Computed values

At the r2SCAN+rVV10 level, InAgI$_4$ (I-4, no. 82) shows an electron mass (in the ab plane) of 0.43 m_e and an electron mass (along c) of 0.72 m_e.
According to r2SCAN+rVV10, C$_{16}$H$_{12}$N$_2$O$_4$S (P-1, no. 2) has an electron mass (at 14° from [1−11]) of 1.4 m_e, an electron mass (at 10° from [011]) of 2.5 m_e and an electron mass (at 26° from the normal to the bc plane) of 3.8 m_e.